- PtSb on top of a-Al2O3: r2SCAN (remark: a learned potential made the glass; this method failed a lab check: effective work function on HfO₂) effective work function 4.815 eV
- WN(0001) with a Ta2O5(100) overlayer: r2SCAN+rVV10 (remark: an idealized interface; this method failed its lab check) inverse areal capacitance of the interface with ions free to relax -0.4 m²/F, interface contribution to EOT (relaxed ions) -0.1 Å
- Zn0.375Cd0.625S0.5625Se0.4375/AlAs interface, pseudomorphic on GaAs(110): HSE06 + SOC VBO (Zn0.375Cd0.625S0.5625Se0.4375 − AlAs) -0.675 eV, computed band gap of Zn0.375Cd0.625S0.5625Se0.4375 1.975 eV, computed band gap of AlAs 1.969 eV
- BaAu2O4(112)/BaS(100) heterointerface: r2SCAN+rVV10 with HSE06 band edges VBO (BaAu2O4 − BaS) -0.35 eV, CBO (BaAu2O4 − BaS) -0.41 eV